* ordered TiTa0.5Nb0.5Co2Al2 [Cm]: PET-OMat-S (machine-learned potential) polycrystalline shear wave velocity 3.154 km s⁻¹, ΘD (elastic) 434.2 K
* YLuSi2 [Pm]: DFT-PBEsol polycrystalline shear wave velocity 3.291 km s⁻¹, ΘD (elastic) 397.5 K
* GaAlRu8TaZr5 [P2/m]: PET-OMat-S (machine-learned potential) polycrystalline shear wave velocity 2.995 km s⁻¹, ΘD (elastic) 392.4 K
* AlIn3O4 [Amm2]: SG4 polycrystalline shear wave velocity 2.050 km s⁻¹, ΘD (elastic) 269.7 K
* SnCu2TeS2 [Cc]: SevenNet-0 (machine-learned potential) polycrystalline shear wave velocity 1.564 km s⁻¹, ΘD (elastic) 184.4 K
* Al6Pt3Pd5La2 [Pm]: SevenNet-0 (machine-learned potential) polycrystalline shear wave velocity 1.661 km s⁻¹, ΘD (elastic) 212.7 K
* Y5LaC3Se3 [Cm]: PET-OMat-S (machine-learned potential) polycrystalline shear wave velocity 3.259 km s⁻¹, ΘD (elastic) 389.6 K
* Ru3MnV2 [P4/mmm]: DFT (r2SCAN) (remark: not the ground state) polycrystalline shear wave velocity 3.413 km s⁻¹, ΘD (elastic) 475.0 K
* Au3AgPd2Cr2 [Fmmm]: SevenNet-l3i5 (machine-learned potential) polycrystalline shear wave velocity 1.754 km s⁻¹, ΘD (elastic) 229.8 K
* Cs2Cd2Br5Cl [I4/mmm]: PET-OMAD-S (machine-learned potential) polycrystalline shear wave velocity 1.697 km s⁻¹, ΘD (elastic) 177.4 K
* Ir6Hf3ScY2 [Immm]: MACE-MPA-0 (machine-learned potential) (remark: doubtful: it relaxed to a cell whose proportions differ from the given one's by over 8%) polycrystalline shear wave velocity 1.272 km s⁻¹, ΘD (elastic) 163.0 K
* PbSnTi2Ta4 [C2]: SevenNet-0 (machine-learned potential) polycrystalline shear wave velocity 1.705 km s⁻¹, ΘD (elastic) 215.5 K